Simulation summary

ordered Nb2W0.5Mo2.5 in P4/mmm, #123 / LDA (remark: doubtful: it includes the strain energy of another functional's geometry) / heat of formation: -0.10 eV/atom
W3MoSeTe7 in P3m1, #156, substitutional Bi impurity at the Te site (Bi_Te) (site 3 of 7), substituted fraction x = 1/21 / HSE06 / calculated maximum gap around the Fermi energy: 0.533 eV / calculated E_gap (HOMO-LUMO): 0.000 eV / max. atomic spin moment ms: 0.123 Bohr magnetons